First-principles data

Formula & Space group & System & Functional & Remark & ΔE$_B$(Sb 3d) relative to Sb_Ge (q = +1) [eV] & Sb 3d initial-state CLS vs. Sb_Ge (q = +1) [eV] & Final-state contribution to the Sb 3d core-level shift relative to Sb on the Ge site in charge state +1 [eV] \\
\hline
diamond-cubic Ge & Fd-3m & Al on Ge's site next to Sb on Ge's site, at the measured lattice, charge 0, atom: Sb with 3 Ge at 2.61 Å and 1 Al at 2.63 Å, part of the defect & r²SCAN ΔSCF & such values missed their lab check, which had only other elements; one k-point can split like atoms by about 0.3 eV & -0.47 & -0.51 & 0.04 \\